DFT results

Formula; Case; Functional; Remark; Length of the new Zr-S bond in the product [Å]
hydroxylated monoclinic ZrO2(-111) with 4.5 bridging OH/nm²; reaction OH* + EtSH → SEt* + H2O (surface group's replacement), 1.33 nm² cell; r2SCAN+rVV10; the product isn't quite the equation's; 2.67